Relaxed structures from a DFT study of these cases:
- trimethylgallium adsorbed on a full inhibitor layer of butanethiol (bound by BuSH → C4H9S* + ½ H2; 5.6 per nm²) on bare TiN(100)
- the reaction [C4H9S]* + GaMe3 → Me* + [C4H9S]GaMe2 (GaMe3 = trimethylgallium) at a full inhibitor layer of butanethiol (bound by BuSH → C4H9S* + ½ H2; 5.6 per nm²) on bare TiN(100)
- the reaction GaMe3 → GaMe2* + Me* (GaMe3 = trimethylgallium) at a full inhibitor layer of butanethiol (bound by BuSH → C4H9S* + ½ H2; 5.6 per nm²) on bare TiN(100)
- trimethylgallium adsorbed on a full inhibitor layer of butanethiol (bound by BuSH → C4H9S* + ½ H2; 5.6 per nm²), less one molecule per cell, on bare TiN(100)
- the reaction GaMe3 → GaMe2* + Me* (GaMe3 = trimethylgallium) at a full inhibitor layer of butanethiol (bound by BuSH → C4H9S* + ½ H2; 5.6 per nm²), less one molecule per cell, on bare TiN(100)
- the reaction [C4H9S]* + GaMe3 → Me* + [C4H9S]GaMe2 (GaMe3 = trimethylgallium) at a full inhibitor layer of butanethiol (bound by BuSH → C4H9S* + ½ H2; 5.6 per nm²), less one molecule per cell, on bare TiN(100)

They can include metastable forms and reference structures, such as a clean host or a free molecule. Learned potentials proposed many of the starting structures, and made any amorphous part.

A slab (C39GaH90N80S9Ti80), relaxed in r2SCAN+rVV10 with the first 80 atoms held:
299
Lattice="13.3585 0 0 0 13.3585 0 0 0 30" pbc="T T F"
N 0 0 6
N 6.679 0 6
Ti 4.676 0.668 6
Ti 11.355 0.668 6
N 2.672 1.336 6
N 9.351 1.336 6
Ti 0.668 2.004 6
Ti 7.347 2.004 6
N 5.343 2.672 6
N 12.023 2.672 6
Ti 3.34 3.34 6
Ti 10.019 3.34 6
N 1.336 4.008 6
N 8.015 4.008 6
Ti 6.011 4.676 6
Ti 12.691 4.676 6
N 4.008 5.343 6
N 10.687 5.343 6
Ti 2.004 6.011 6
Ti 8.683 6.011 6
N 0 6.679 6
N 6.679 6.679 6
Ti 4.676 7.347 6
Ti 11.355 7.347 6
N 2.672 8.015 6
N 9.351 8.015 6
Ti 0.668 8.683 6
Ti 7.347 8.683 6
N 5.343 9.351 6
N 12.023 9.351 6
Ti 3.34 10.019 6
Ti 10.019 10.019 6
N 1.336 10.687 6
N 8.015 10.687 6
Ti 6.011 11.355 6
Ti 12.691 11.355 6
N 4.008 12.023 6
N 10.687 12.023 6
Ti 2.004 12.691 6
Ti 8.683 12.691 6
Ti 0 0 8.112
Ti 6.679 0 8.112
N 4.676 0.668 8.112
N 11.355 0.668 8.112
Ti 2.672 1.336 8.112
Ti 9.351 1.336 8.112
N 0.668 2.004 8.112
N 7.347 2.004 8.112
Ti 5.343 2.672 8.112
Ti 12.023 2.672 8.112
N 3.34 3.34 8.112
N 10.019 3.34 8.112
Ti 1.336 4.008 8.112
Ti 8.015 4.008 8.112
N 6.011 4.676 8.112
N 12.691 4.676 8.112
Ti 4.008 5.343 8.112
Ti 10.687 5.343 8.112
N 2.004 6.011 8.112
N 8.683 6.011 8.112
Ti 0 6.679 8.112
Ti 6.679 6.679 8.112
N 4.676 7.347 8.112
N 11.355 7.347 8.112
Ti 2.672 8.015 8.112
Ti 9.351 8.015 8.112
N 0.668 8.683 8.112
N 7.347 8.683 8.112
Ti 5.343 9.351 8.112
Ti 12.023 9.351 8.112
N 3.34 10.019 8.112
N 10.019 10.019 8.112
Ti 1.336 10.687 8.112
Ti 8.015 10.687 8.112
N 6.011 11.355 8.112
N 12.691 11.355 8.112
Ti 4.008 12.023 8.112
Ti 10.687 12.023 8.112
N 2.004 12.691 8.112
N 8.683 12.691 8.112
Ti 4.694 0.657 10.213
Ti 11.373 0.671 10.22
N 2.677 1.336 10.234
Ti 0.653 1.998 10.209
Ti 7.363 2.023 10.243
Ti 10.023 3.322 10.248
Ti 5.997 4.661 10.245
Ti 12.7 4.685 10.223
N 10.681 5.346 10.241
Ti 1.982 6.005 10.24
Ti 8.664 6.024 10.212
Ti 4.681 7.334 10.241
Ti 11.338 7.373 10.221
Ti 0.677 8.689 10.226
Ti 7.329 8.678 10.237
Ti 3.332 10.001 10.232
Ti 10.023 10.033 10.223
Ti 12.677 11.345 10.231
Ti 6.027 11.357 10.224
Ti 2.018 12.666 10.204
Ti 8.675 12.7 10.245
N 6.685 0.012 10.268
N 9.361 1.332 10.279
N 5.342 2.667 10.273
N 12.025 2.68 10.262
Ti 3.339 3.361 10.256
N 1.33 4.002 10.274
N 8.016 4.015 10.278
N 3.994 5.345 10.282
N 6.671 6.669 10.273
N 13.344 6.691 10.266
N 2.672 7.999 10.273
N 9.337 8.031 10.262
N 5.336 9.352 10.269
N 12.024 9.351 10.265
N 1.331 10.685 10.264
N 8.019 10.684 10.269
N 4.019 12.005 10.256
N 10.683 12.036 10.269
N 0.011 13.342 10.261
N 4.622 0.62 12.248
N 11.446 0.694 12.25
Ti 2.691 1.334 12.213
N 0.713 1.936 12.242
Ti 10.678 5.348 12.223
N 8.725 6.056 12.242
N 2.079 12.699 12.224
N 7.42 2.039 12.3
N 5.942 4.641 12.31
N 12.652 4.743 12.29
N 1.908 5.982 12.296
N 11.276 7.341 12.278
N 4.724 7.371 12.278
N 0.718 8.709 12.267
N 7.277 8.653 12.294
N 3.274 9.98 12.292
N 10.075 10.058 12.257
N 12.631 11.329 12.298
N 6.072 11.386 12.256
N 8.619 12.668 12.296
Ti 6.668 0.041 12.368
Ti 9.39 1.336 12.388
Ti 5.345 2.666 12.385
Ti 12.064 2.667 12.376
N 3.324 3.328 12.444
N 10.037 3.347 12.423
Ti 1.277 4 12.365
Ti 8.022 4.025 12.394
Ti 3.972 5.335 12.401
Ti 6.692 6.646 12.377
Ti 13.325 6.723 12.367
Ti 2.685 7.981 12.37
Ti 9.327 8.06 12.368
Ti 12.032 9.339 12.375
Ti 5.336 9.367 12.377
Ti 1.333 10.707 12.37
Ti 8.024 10.681 12.373
Ti 4.032 11.98 12.355
Ti 10.682 12.054 12.378
Ti 0.035 13.317 12.367
S 10.277 0.117 14.498
S 6.053 1.477 14.531
S 13.322 2.996 14.539
S 7.677 5.414 14.546
S 3.585 6.686 14.541
S 12.907 8.165 14.549
S 8.917 9.493 14.512
S 4.931 10.787 14.511
S 0.974 12.168 14.494
H 3.915 0.381 14.754
H 12.039 4.98 14.939
H 1.369 5.928 15.131
H 8.059 12.719 15.096
H 5.534 4.567 15.247
H 10.689 7.45 15.226
H 6.739 8.686 15.184
H 2.756 9.953 15.163
H 12.143 11.441 15.201
H 10.405 3.195 15.256
C 4.591 0.905 15.443
H 3.435 2.727 15.436
C 12.316 4.117 15.556
C 8.989 12.909 15.643
C 2.318 6.021 15.671
C 11.646 7.6 15.74
C 7.695 8.845 15.695
C 3.71 10.111 15.679
C 13.102 11.604 15.705
C 6.489 4.738 15.753
H 2.629 5.017 15.975
H 8.057 7.864 16.014
H 4.077 9.129 15.988
C 11.076 3.409 16.094
H 6.869 3.762 16.068
H 11.974 6.632 16.121
H 0.083 10.636 16.081
H 9.319 11.954 16.058
H 4.935 0.15 16.154
C 3.85 2.02 16.168
H 8.422 1.519 16.271
H 12.638 0.22 16.409
H 2.066 0.85 16.407
H 12.95 4.486 16.367
H 11.374 2.433 16.494
H 1.847 7.924 16.528
H 11.073 9.514 16.539
H 7.094 10.727 16.538
H 3.066 11.965 16.543
H 5.925 6.628 16.599
C 8.773 0.588 16.731
H 4.554 2.586 16.786
H 10.101 5.2 16.808
C 12.96 12.619 16.83
C 6.307 5.663 16.946
C 2.167 6.938 16.878
C 11.491 8.57 16.903
C 7.527 9.782 16.882
C 3.531 11.033 16.877
C 2.731 1.452 17.036
H 1.374 3.138 17.022
H 9.731 0.817 17.211
C 10.326 4.191 17.171
H 9.355 3.708 17.328
H 3.148 7.072 17.348
H 12.484 8.797 17.31
H 8.514 10.02 17.297
H 4.516 11.296 17.281
H 0.585 12.789 17.283
H 6.844 13.191 17.301
H 7.284 5.853 17.41
H 4.372 4.927 17.525
H 0.188 6.335 17.45
H 11.004 11.984 17.461
H 9.619 7.777 17.614
H 5.665 8.952 17.569
H 1.706 10.135 17.572
C 1.915 2.521 17.745
C 7.778 0.135 17.789
H 3.17 0.768 17.773
C 1.177 6.418 17.913
C 11.987 12.168 17.91
C 5.355 5.081 17.987
C 10.616 7.997 18.013
C 6.655 9.181 17.979
C 2.688 10.402 17.979
H 1.46 5.403 18.217
H 7.065 2.106 18.323
H 2.554 3.191 18.329
H 5.709 4.088 18.289
H 11.032 7.037 18.336
H 7.081 8.221 18.292
H 3.151 9.46 18.295
H 12.319 11.207 18.32
H 8.163 12.598 18.291
H 1.162 2.077 18.408
H 12.033 4.764 18.41
C 11.071 4.253 18.501
H 11.544 0.801 18.641
C 7.501 1.228 18.81
H 11.271 3.246 18.878
H 0.763 8.32 18.873
H 10.105 9.902 18.926
H 6.093 11.062 18.911
H 2.019 12.249 18.894
H 4.832 6.951 18.961
C 11.866 13.189 19.032
C 1.082 7.311 19.143
C 5.21 5.959 19.222
C 10.503 8.926 19.215
C 6.515 10.093 19.191
C 2.513 11.318 19.182
H 8.425 1.548 19.299
H 10.49 4.783 19.26
H 4.446 2.222 19.455
H 12.829 13.337 19.525
H 6.806 0.902 19.585
H 2.052 7.396 19.641
H 3.48 11.581 19.62
H 6.173 6.097 19.72
H 11.482 9.095 19.67
H 7.488 10.281 19.652
H 11.147 12.878 19.792
H 4.521 5.517 19.945
H 0.371 6.914 19.87
H 9.845 8.51 19.981
H 5.865 9.651 19.951
H 1.909 10.848 19.961
H 0.635 4.225 20.383
C 4.271 2.161 20.532
H 2.211 5.006 20.583
H 4.613 1.18 20.867
Ga 2.369 2.438 20.937
H 1.495 0.01 20.951
H 4.895 2.927 20.998
C 1.558 4.223 20.968
C 1.297 0.909 21.536
H 0.225 1.107 21.533
H 1.283 4.483 21.994
H 1.591 0.684 22.567

A slab (C39GaH90N80S9Ti80), relaxed in r2SCAN+rVV10 with the first 80 atoms held:
299
Lattice="13.3585 0 0 0 13.3585 0 0 0 30" pbc="T T F"
N 0 0 6
N 6.679 0 6
Ti 4.676 0.668 6
Ti 11.355 0.668 6
N 2.672 1.336 6
N 9.351 1.336 6
Ti 0.668 2.004 6
Ti 7.347 2.004 6
N 5.343 2.672 6
N 12.023 2.672 6
Ti 3.34 3.34 6
Ti 10.019 3.34 6
N 1.336 4.008 6
N 8.015 4.008 6
Ti 6.011 4.676 6
Ti 12.691 4.676 6
N 4.008 5.343 6
N 10.687 5.343 6
Ti 2.004 6.011 6
Ti 8.683 6.011 6
N 0 6.679 6
N 6.679 6.679 6
Ti 4.676 7.347 6
Ti 11.355 7.347 6
N 2.672 8.015 6
N 9.351 8.015 6
Ti 0.668 8.683 6
Ti 7.347 8.683 6
N 5.343 9.351 6
N 12.023 9.351 6
Ti 3.34 10.019 6
Ti 10.019 10.019 6
N 1.336 10.687 6
N 8.015 10.687 6
Ti 6.011 11.355 6
Ti 12.691 11.355 6
N 4.008 12.023 6
N 10.687 12.023 6
Ti 2.004 12.691 6
Ti 8.683 12.691 6
Ti 0 0 8.112
Ti 6.679 0 8.112
N 4.676 0.668 8.112
N 11.355 0.668 8.112
Ti 2.672 1.336 8.112
Ti 9.351 1.336 8.112
N 0.668 2.004 8.112
N 7.347 2.004 8.112
Ti 5.343 2.672 8.112
Ti 12.023 2.672 8.112
N 3.34 3.34 8.112
N 10.019 3.34 8.112
Ti 1.336 4.008 8.112
Ti 8.015 4.008 8.112
N 6.011 4.676 8.112
N 12.691 4.676 8.112
Ti 4.008 5.343 8.112
Ti 10.687 5.343 8.112
N 2.004 6.011 8.112
N 8.683 6.011 8.112
Ti 0 6.679 8.112
Ti 6.679 6.679 8.112
N 4.676 7.347 8.112
N 11.355 7.347 8.112
Ti 2.672 8.015 8.112
Ti 9.351 8.015 8.112
N 0.668 8.683 8.112
N 7.347 8.683 8.112
Ti 5.343 9.351 8.112
Ti 12.023 9.351 8.112
N 3.34 10.019 8.112
N 10.019 10.019 8.112
Ti 1.336 10.687 8.112
Ti 8.015 10.687 8.112
N 6.011 11.355 8.112
N 12.691 11.355 8.112
Ti 4.008 12.023 8.112
Ti 10.687 12.023 8.112
N 2.004 12.691 8.112
N 8.683 12.691 8.112
Ti 4.691 0.657 10.213
Ti 11.37 0.67 10.233
N 2.678 1.338 10.232
Ti 0.656 2.007 10.203
Ti 7.369 2.015 10.239
Ti 3.34 3.361 10.242
Ti 5.999 4.661 10.237
Ti 12.688 4.687 10.24
N 10.685 5.343 10.25
Ti 1.98 6 10.242
Ti 8.686 6.015 10.229
Ti 4.675 7.344 10.223
Ti 11.336 7.354 10.229
Ti 0.67 8.692 10.221
Ti 7.332 8.68 10.229
Ti 3.327 10.006 10.228
Ti 10.033 10.032 10.229
Ti 12.675 11.348 10.232
Ti 6.03 11.359 10.218
Ti 2.013 12.67 10.198
Ti 8.677 12.691 10.241
N 6.685 0.01 10.263
N 9.365 1.333 10.284
N 5.344 2.665 10.272
N 12.026 2.679 10.273
Ti 10.025 3.336 10.265
N 1.33 4.006 10.272
N 8.016 4.013 10.269
N 3.995 5.349 10.275
N 6.676 6.67 10.261
N 13.345 6.69 10.273
N 2.667 8.002 10.267
N 9.339 8.027 10.26
N 12.022 9.349 10.27
N 5.335 9.357 10.262
N 1.328 10.688 10.266
N 8.023 10.68 10.269
N 4.018 12.007 10.254
N 10.684 12.035 10.272
N 0.007 13.346 10.26
Ti 2.684 1.338 12.217
N 0.698 1.947 12.221
N 4.726 7.384 12.235
N 6.074 11.384 12.246
N 2.081 12.702 12.201
N 4.617 0.622 12.251
N 11.437 0.693 12.287
N 7.416 2.032 12.281
N 5.948 4.649 12.299
N 12.669 4.726 12.316
Ti 10.68 5.348 12.317
N 1.919 5.982 12.305
N 8.701 6.043 12.286
Ti 6.688 6.659 12.334
N 11.297 7.352 12.282
N 0.712 8.708 12.253
N 7.273 8.658 12.28
N 3.269 9.985 12.29
N 10.073 10.054 12.276
N 12.636 11.333 12.305
N 8.618 12.661 12.284
Ti 6.671 0.033 12.367
Ti 9.389 1.323 12.395
Ti 5.341 2.654 12.373
Ti 12.082 2.683 12.357
N 3.337 3.334 12.421
N 10.029 3.324 12.398
Ti 1.311 4.002 12.405
Ti 7.998 4.022 12.363
Ti 3.978 5.35 12.378
Ti 13.328 6.715 12.36
Ti 2.679 7.995 12.366
Ti 9.327 8.047 12.361
Ti 12.03 9.341 12.398
Ti 5.332 9.374 12.367
Ti 1.33 10.716 12.373
Ti 8.032 10.66 12.369
Ti 4.032 11.986 12.352
Ti 10.686 12.058 12.396
Ti 0.027 13.331 12.368
H 10.428 4.443 14.306
H 10.272 6.287 14.384
S 6.129 1.42 14.493
S 3.648 6.822 14.471
S 8.905 9.317 14.533
S 4.93 10.787 14.494
S 1.026 12.288 14.463
S 10.187 0.018 14.555
S 0.439 2.937 14.583
S 13.008 8.335 14.604
S 7.42 5.293 14.652
H 3.949 0.429 14.831
C 10.602 5.366 14.87
H 8.052 12.317 15
H 5.175 4.559 15.064
H 11.647 5.449 15.137
H 6.671 8.557 15.057
H 2.737 9.983 15.119
H 1.51 6.025 15.198
H 12.277 11.467 15.274
C 4.753 0.784 15.489
C 7.61 8.629 15.617
C 3.686 10.131 15.646
C 8.932 12.562 15.608
C 6.07 4.644 15.686
C 2.476 6.162 15.688
C 13.206 11.805 15.745
H 8.958 2.588 15.774
H 10.928 7.864 15.782
H 3.768 2.647 15.949
H 13.215 4.918 15.866
H 7.91 7.615 15.877
H 9.377 11.613 15.918
H 6.366 3.639 15.977
H 2.847 5.176 15.983
H 4.039 9.145 15.952
H 5.131 13.262 16.012
C 0.151 3.896 16.11
C 11.977 7.944 16.072
H 12.453 0.4 16.199
H 0.291 10.944 16.248
Ga 9.262 5.061 16.329
H 8.013 0.935 16.43
H 11.585 3.02 16.376
H 12.304 6.963 16.427
C 4.227 1.805 16.484
H 2.996 11.963 16.508
H 1.115 3.961 16.618
H 5.304 6.437 16.581
H 1.841 7.997 16.582
H 7.096 10.476 16.554
C 8.929 3.17 16.696
C 12.942 12.936 16.726
C 8.544 0.061 16.798
H 2.374 0.804 16.848
C 3.505 11.055 16.841
C 5.839 5.537 16.895
C 2.354 7.083 16.895
C 7.432 9.484 16.861
H 11.652 9.898 16.896
C 12.469 3.224 16.989
H 5.064 2.212 17.057
H 0.538 13.32 17.103
H 7.951 3.018 17.159
H 3.356 7.381 17.221
C 12.135 8.964 17.191
H 4.489 11.363 17.215
H 9.449 0.432 17.288
H 12.853 2.251 17.303
H 6.803 5.876 17.271
H 13.198 9.188 17.332
H 8.406 9.617 17.349
H 6.769 12.335 17.341
C 3.219 1.177 17.436
H 9.663 2.743 17.38
H 5.469 8.769 17.374
H 11.135 12.089 17.527
H 1.777 10.021 17.587
H 4.115 4.523 17.712
H 0.614 6.158 17.756
H 8.821 7.224 17.804
C 7.666 12.729 17.83
H 3.681 0.305 17.907
H 11.976 5.097 17.932
C 9.1 6.182 17.947
C 6.444 8.888 17.86
C 12.094 12.467 17.9
C 5.107 4.847 18.038
C 2.725 10.405 17.976
H 2.264 3.012 18.08
C 1.625 6.439 18.066
H 6.768 7.882 18.132
C 12.069 4.043 18.22
H 5.648 3.933 18.31
H 2.135 5.505 18.325
H 3.277 9.531 18.336
H 8.187 11.865 18.256
H 10.487 8.266 18.369
H 12.595 11.616 18.37
H 11.314 1.039 18.529
H 6.67 1.16 18.539
C 2.724 2.123 18.516
H 11.067 3.74 18.536
H 10.059 6.159 18.464
C 11.548 8.47 18.509
H 8.369 5.713 18.611
H 12.011 7.509 18.764
H 1.842 12.201 18.816
C 11.848 0.183 18.949
C 7.251 0.325 18.942
H 5.908 10.718 18.912
H 4.51 6.689 19.017
H 1.974 1.645 19.15
H 1.028 8.261 19.082
C 6.288 9.717 19.128
C 2.45 11.351 19.137
H 3.543 2.456 19.159
H 0.669 4.196 19.174
C 4.989 5.74 19.266
C 1.545 7.326 19.301
H 12.794 0.551 19.355
H 8.125 0.748 19.443
C 13.004 3.911 19.415
H 11.131 10.35 19.512
H 7.246 9.832 19.641
H 3.381 11.747 19.552
H 5.976 5.973 19.674
H 2.54 7.58 19.673
C 11.71 9.438 19.674
H 6.64 13.183 19.697
H 13.025 2.879 19.771
H 5.594 9.241 19.825
H 12.753 9.73 19.819
H 11.256 13.155 19.782
H 1.916 10.843 19.943
H 4.403 5.265 20.055
H 1.004 6.827 20.108
H 12.671 4.54 20.243
H 11.36 8.985 20.603

A slab (C36H81N80S9Ti80), relaxed in r2SCAN+rVV10 with the first 80 atoms held:
286
Lattice="13.3585 0 0 0 13.3585 0 0 0 27.5" pbc="T T F"
N 0 0 6
N 6.679 0 6
Ti 4.676 0.668 6
Ti 11.355 0.668 6
N 2.672 1.336 6
N 9.351 1.336 6
Ti 0.668 2.004 6
Ti 7.347 2.004 6
N 5.343 2.672 6
N 12.023 2.672 6
Ti 3.34 3.34 6
Ti 10.019 3.34 6
N 1.336 4.008 6
N 8.015 4.008 6
Ti 6.011 4.676 6
Ti 12.691 4.676 6
N 4.008 5.343 6
N 10.687 5.343 6
Ti 2.004 6.011 6
Ti 8.683 6.011 6
N 0 6.679 6
N 6.679 6.679 6
Ti 4.676 7.347 6
Ti 11.355 7.347 6
N 2.672 8.015 6
N 9.351 8.015 6
Ti 0.668 8.683 6
Ti 7.347 8.683 6
N 5.343 9.351 6
N 12.023 9.351 6
Ti 3.34 10.019 6
Ti 10.019 10.019 6
N 1.336 10.687 6
N 8.015 10.687 6
Ti 6.011 11.355 6
Ti 12.691 11.355 6
N 4.008 12.023 6
N 10.687 12.023 6
Ti 2.004 12.691 6
Ti 8.683 12.691 6
Ti 0 0 8.112
Ti 6.679 0 8.112
N 4.676 0.668 8.112
N 11.355 0.668 8.112
Ti 2.672 1.336 8.112
Ti 9.351 1.336 8.112
N 0.668 2.004 8.112
N 7.347 2.004 8.112
Ti 5.343 2.672 8.112
Ti 12.023 2.672 8.112
N 3.34 3.34 8.112
N 10.019 3.34 8.112
Ti 1.336 4.008 8.112
Ti 8.015 4.008 8.112
N 6.011 4.676 8.112
N 12.691 4.676 8.112
Ti 4.008 5.343 8.112
Ti 10.687 5.343 8.112
N 2.004 6.011 8.112
N 8.683 6.011 8.112
Ti 0 6.679 8.112
Ti 6.679 6.679 8.112
N 4.676 7.347 8.112
N 11.355 7.347 8.112
Ti 2.672 8.015 8.112
Ti 9.351 8.015 8.112
N 0.668 8.683 8.112
N 7.347 8.683 8.112
Ti 5.343 9.351 8.112
Ti 12.023 9.351 8.112
N 3.34 10.019 8.112
N 10.019 10.019 8.112
Ti 1.336 10.687 8.112
Ti 8.015 10.687 8.112
N 6.011 11.355 8.112
N 12.691 11.355 8.112
Ti 4.008 12.023 8.112
Ti 10.687 12.023 8.112
N 2.004 12.691 8.112
N 8.683 12.691 8.112
Ti 4.682 0.649 10.22
Ti 11.372 0.677 10.227
N 2.67 1.338 10.238
Ti 0.643 1.991 10.227
Ti 7.351 2.017 10.232
Ti 10.012 3.33 10.239
Ti 3.362 3.35 10.238
N 1.337 4.006 10.238
Ti 5.997 4.666 10.237
Ti 12.681 4.692 10.208
Ti 1.994 6.027 10.219
Ti 8.693 6.012 10.229
Ti 4.686 7.339 10.238
Ti 11.338 7.347 10.233
Ti 0.676 8.696 10.223
Ti 7.334 8.672 10.235
Ti 3.33 10.002 10.234
Ti 10.031 10.028 10.222
Ti 6.026 11.352 10.22
Ti 12.678 11.363 10.241
Ti 2.01 12.676 10.207
Ti 8.67 12.688 10.235
N 6.678 0.006 10.262
N 9.354 1.329 10.27
N 5.344 2.661 10.272
N 12.019 2.682 10.269
N 8.01 4.015 10.271
N 3.999 5.346 10.271
N 10.684 5.337 10.27
N 6.682 6.665 10.275
N 13.348 6.697 10.261
N 2.677 8.008 10.268
N 9.344 8.024 10.267
N 12.026 9.35 10.268
N 5.338 9.351 10.266
N 1.33 10.692 10.269
N 8.02 10.676 10.268
N 4.014 12.004 10.262
N 10.682 12.037 10.27
N 0.008 13.352 10.27
Ti 2.673 1.341 12.223
Ti 1.332 4.006 12.222
N 12.741 4.721 12.229
N 0.724 8.718 12.25
N 2.07 12.705 12.232
N 4.609 0.619 12.261
N 11.428 0.708 12.264
N 7.403 2.032 12.275
N 9.957 3.313 12.308
N 5.94 4.636 12.294
N 1.929 5.991 12.256
N 8.74 6.042 12.27
N 11.29 7.322 12.295
N 4.729 7.366 12.296
N 7.281 8.647 12.29
N 3.275 9.982 12.29
N 10.078 10.058 12.253
N 12.632 11.335 12.314
N 6.068 11.38 12.258
N 8.612 12.656 12.285
Ti 6.661 0.014 12.367
Ti 9.351 1.329 12.371
N 0.674 2.007 12.395
Ti 5.346 2.645 12.375
Ti 12.03 2.689 12.384
N 3.331 3.332 12.431
Ti 8.013 4.034 12.39
Ti 3.983 5.338 12.382
Ti 10.707 5.315 12.37
Ti 6.688 6.65 12.376
Ti 13.338 6.732 12.365
Ti 2.695 7.979 12.374
Ti 9.344 8.033 12.373
Ti 12.029 9.347 12.373
Ti 5.34 9.366 12.379
Ti 1.324 10.718 12.372
Ti 8.034 10.665 12.369
Ti 4.024 11.978 12.356
Ti 10.683 12.062 12.375
Ti 0.037 13.347 12.391
S 10.204 0.15 14.497
S 6.202 1.369 14.498
S 11.714 4.085 14.508
S 12.933 8.193 14.512
S 8.954 9.429 14.502
S 4.946 10.712 14.517
S 0.957 12.239 14.543
S 7.598 5.379 14.563
S 3.472 6.64 14.551
H 1.287 5.666 14.761
H 5.432 4.458 14.969
H 3.965 0.64 15.108
H 10.796 7.299 15.204
H 6.783 8.608 15.177
H 2.799 9.807 15.177
H 8.07 12.585 15.168
H 9.649 3.177 15.381
H 12.606 10.8 15.441
C 2.024 6.053 15.478
H 12.159 12.507 15.501
C 4.927 0.728 15.629
C 6.32 4.595 15.595
C 11.747 7.503 15.707
C 7.745 8.754 15.68
C 3.773 9.926 15.666
C 12.968 11.801 15.691
C 9.01 12.817 15.681
C 10.648 3.355 15.792
H 6.692 3.599 15.842
H 1.569 6.945 15.917
H 4.158 8.922 15.863
H 5.223 13.071 15.904
H 11.081 2.379 16.025
H 12.159 6.542 16.026
H 8.107 7.766 15.978
H 9.437 11.87 16.023
H 2.73 4.116 16.132
H 0.259 4.3 16.444
H 8.313 1.322 16.495
H 4.425 2.595 16.587
C 2.27 5.015 16.561
H 5.668 6.371 16.644
H 11.073 9.354 16.557
H 7.115 10.601 16.571
H 3.049 11.614 16.785
C 8.782 0.399 16.854
C 4.818 1.61 16.864
H 9.929 5.083 16.852
C 5.95 5.337 16.868
C 11.544 8.427 16.9
C 7.598 9.67 16.885
C 10.59 4.231 17.036
C 3.636 10.707 16.963
H 11.583 4.645 17.238
C 0.941 4.658 17.222
C 0.02 11.887 17.154
H 9.75 0.684 17.278
H 5.825 1.787 17.261
H 5.044 4.853 17.255
H 2.97 5.409 17.305
H 12.52 8.701 17.32
H 8.593 9.939 17.255
H 4.628 11.034 17.297
H 0.665 12.76 17.309
H 0.612 11.009 17.429
H 6.933 12.894 17.545
H 2.926 0.891 17.599
H 0.49 5.577 17.619
H 9.707 7.526 17.562
H 5.821 8.718 17.628
H 7.849 5.938 17.698
H 2.03 9.486 17.716
H 11.458 11.189 17.832
H 11.63 12.931 17.823
C 7.927 13.126 17.947
C 3.955 1.002 17.962
H 1.473 2.692 17.957
H 7.416 4.273 18.013
C 7.007 5.288 17.962
C 10.687 7.78 17.984
C 6.807 9.014 18.007
H 9.139 3.036 18.088
C 2.995 9.871 18.067
C 12.157 12 18.062
H 8.367 12.165 18.234
H 4.306 13.346 18.179
C 10.132 3.457 18.267
C 1.041 3.623 18.329
H 11.142 6.83 18.28
H 7.312 8.087 18.296
H 3.618 8.988 18.254
H 10.798 2.598 18.414
H 0.054 3.39 18.738
H 7.352 1.616 18.938
H 3.733 2.878 19.022
H 10.04 9.614 18.956
H 6.156 10.846 18.977
C 7.8 0.649 19.182
C 3.991 1.839 19.233
H 1.666 3.974 19.153
C 10.508 8.66 19.213
C 6.648 9.903 19.232
H 2.189 11.539 19.194
C 6.436 5.668 19.323
H 5.93 6.635 19.285
H 9.475 5.186 19.399
C 2.814 10.658 19.357
C 10.118 4.312 19.526
C 12.511 11.97 19.541
H 8.781 0.847 19.621
H 5.701 4.927 19.647
H 4.991 1.83 19.67
H 11.471 8.884 19.679
H 7.62 10.149 19.666
H 3.778 11.002 19.739
H 11.122 4.676 19.763
H 13.014 11.036 19.803
H 13.186 12.79 19.8
H 7.178 0.178 19.947
H 3.292 1.469 19.985
H 9.879 8.174 19.963
H 6.052 9.414 20.006
H 7.211 5.725 20.09
H 2.344 10.054 20.137
H 11.622 12.057 20.169
H 9.754 3.75 20.389
